When Al2Mo4O9 (#165) is calculated with r2SCAN+U, the cell volume per atom is 10.7 Å3/atom.
When Pd2ZrO6 (#162) (nonmagnetic calculation) is calculated with r2SCAN+U, the cell volume per atom is 11.3 Å3/atom.
We ran r2SCAN+U on Ru2WO6 (P321) and found that its cell volume per atom is 10.9 Å3/atom.
We ran r2SCAN on Sc2ZrO5 (P-1) (no spin) and found that its cell volume per atom is 12.4 Å3/atom.